DFT results

When a Si dopant on a N site in cubic InN (chemical potentials set by the host's decomposition products) is calculated with r²SCAN with HSE06 band edges (remark: further charges may be stable), the E$_{form}$ at the VBM (q = 0) is 3.48 eV.